DFT results

PBEsol ΔSCF on r2SCAN+rVV10 geometries run on low-cristobalite SiO2 (101) facet terminated by single silanols at 4.9/nm², C atom (in C6H20InN3; bonded to 3 H and N; 1.5 Å above the adsorbate-free surface's top heavy atom; one of 5 alike) of reacted In(NMe2)3 (turned into C6H20InN3 (with H2 from the slab, on O)), coverage 0.61 per nm² (remark: its lab check passed, but had no case like this; other products may be lower) finished: C 1s XPS binding energy referred to the vacuum level of the surface before adsorption and calibrated to a single measured peak = 292.00 eV